DFT results

tetragonal Sr4ZnIn3 intermetallic (space group P4/mmm, tetragonal), (110) facet, 8.3-Å-thick slab
functional: hybrid DFT (HSE06)
calculated bandgap: 0.00 eV

tetragonal Al2CO (aluminum monoxycarbide) (space group I-42d, tetragonal)
functional: HSEsol
calculated bandgap: 2.76 eV

tetragonal Pd4Cu5 intermetallic (space group I4/mmm, tetragonal), (100) facet, 8.0-Å-thick slab
functional: WC
calculated bandgap: 0.00 eV

Ca5Zn4Ga (space group P4/mmm), (101) surface, 7.1 Å film
functional: DFT (PBEsol)
calculated bandgap: 0.00 eV